compound  case  functional  remark  decadic logarithm of the reactive sticking coefficient at 300 °C in the absence of blocking by the layer
HCOOH(ads) → CHOH(ads) + O(ads) on Mo(321) at a Cl precoverage of 7.2 nm⁻²  1.11 nm² cell  harmonic transition-state theory on r²SCAN+rVV10//rev-vdW-DF2  the same calculation in rev-vdW-DF2 missed its lab check on clean surfaces' barriers; the layer rearranges into a higher form than its reference, and a lower one may exist; any barrier to entering the layer is left out  0.0
the reaction Ru(tmm)(CO)3* → Ru(CH2C(CH)CH2)(CO)3* + H* on Ru(10-15) precovered with 8.9 CO per nm²  1.69 nm² cell, tmm: trimethylenemethane  harmonic transition-state theory on optB88-vdW//rev-vdW-DF2  the same calculation in rev-vdW-DF2 missed its lab check on clean surfaces' barriers; may be too fast, as any rise to the separated fragments isn't counted  0.0
the reaction Ir(EtCp)(chd)* → Ir(cyclo[CH2CHCHCHCHCH])(EtCp)* + H* on Ir(111) precovered with 3.7 NH per nm²  1.61 nm² cell, chd: 1,3-cyclohexadiene  harmonic transition-state theory on RPBE//rev-vdW-DF2  the layer has a lower arrangement that the search missed; the search may have missed a lower arrangement of the layer; any barrier to entering the layer is left out; may be too fast, as any rise to the separated fragments isn't counted  -17.8
elementary step SiCl₄* → SiCl₃* + Cl* on the Si termination of Mo₃Si(110) at 16.3 nm⁻² O precoverage  1.35 nm² cell  harmonic transition-state theory on optB88-vdW//rev-vdW-DF2  the same calculation in rev-vdW-DF2 missed its lab check on clean surfaces' barriers; the barrier may be too high, as the path starts above the reactants' lowest state; the surface itself rearranges; counts from the reactant's rearranged layer; the top may be too high, as its layer is in a higher form than the reactant's; the search may have missed a lower arrangement of the layer; may include a further rebuilding of the surface; the barrier may be too low, as DFT didn't follow the whole path; a lower path may have been missed; may be too fast, as any rise to the separated fragments isn't counted  -11.5